Simulation summary

Crystal & System & Method & Remark & Reaction energy (each species adsorbed separately) [eV] \\
\hline
Mo(CO)2* → Mo(CO)* + CO* on Mo(110) precovered with 10.7 N atoms/nm² & supercell area of 1.12 nm² & RPBE//rev-vdW-DF2 & this method puts whole depositions too far uphill; the surface itself rearranges; the layer has a lower arrangement that the search missed & -0.50 \\